Simulation summary

IrRh2Ge4 (C2/m)
functional: r²SCAN
electronic density of states at the Fermi level N(EF): 0.34 per eV per atom

CdTi2C MAX phase
functional: r²SCAN
L*: 71
a* value: 4
CIELAB yellow-blue coordinate b*: -3
CIE 1976 a,b chroma: 5

Mg2SBr2 (R-3m)
functional: r²SCAN+rVV10 shifted to the HSE06 gap
photon energy at which the direct absorption coefficient reaches 1 μm⁻¹: 5.25 eV
calculated absorption onset energy minus bandgap: 0.22 eV
photon energy at which the direct absorption coefficient reaches 10 μm⁻¹: 5.61 eV
linear absorption coefficient (direct transitions, 589 nm): 0.00 per μm
limiting efficiency of a 0.5-micrometre-thick solar cell based on the direct absorption spectrum: 0.0 %

Sn5In2Ca4 (P2/m)
functional: r²SCAN
Re(ε) at 633 nm: -13
ε″(633 nm): 19

Ga2Ru3Pa (P-3m1)
functional: r²SCAN
Ru–Ga nearest-neighbor distance: 2.54 Å
Pa–Ru nearest-neighbor distance: 2.67 Å

CuCaF4 (Cmc2_1)
functional: r²SCAN
density of states effective mass for electrons: 17 m₀
Nc at 300 K: 1.8e+21 cm⁻³
splitting between the lowest CB and the next like-spin CB: 0.00 eV
effective mass of a hole (m*h): 38 m₀
mh* (DOS): 18 m₀
effective density of states in the valence band at 300 K: 1.8e+21 cm⁻³

CuAgNa2Cl5 (Cmc2_1)
functional: r²SCAN+U
Vzz at the Ag nucleus: -3.75 ×10²¹ V/m²
EFG asymmetry (Ag): 0.56
Vzz at the Cu nucleus: -9.36 ×10²¹ V/m²
EFG asymmetry (Cu): 0.70
unsigned quadrupole coupling constant (QCC) of Cu: 49.8 MHz
highest ν_NQR(Cu): 26.8 MHz

BaCa2MgAu4 (R-3m)
functional: r²SCAN
electronic density of states at the Fermi level N(EF): 0.57 per eV per atom

Y3Mg2Pt3 (P63/mcm)
functional: r²SCAN
L*: 80
a* value: -4
CIELAB yellow-blue coordinate b*: 19
CIE 1976 a,b chroma: 19

CsHSeO4 (caesium hydrogen selenate) (P2_1/c)
functional: r²SCAN shifted to the HSE06 gap
static refractive index n(0): 1.60
optical dielectric constant: 2.57
refractive index at 589 nm: 1.62
zero-frequency electronic birefringence Δn(0): 0.040
birefringence Δn at 589 nm: 0.041
νd: 58

CoCa2F7 (Pnma)
functional: r²SCAN+U
average Bader volume per Ca atom: 11.8 Å3
average Bader volume per Co atom: 7.1 Å3
average Bader volume per F atom: 14.8 Å3

HfP2S8 (P-4n2)
functional: r²SCAN+rVV10
shear modulus μ: 7.2 GPa
Young modulus: 19.1 GPa
ν: 0.32
calculated density: 2.99 g/cc
K: 15.6 GPa
universal elastic anisotropy (AU): 3.7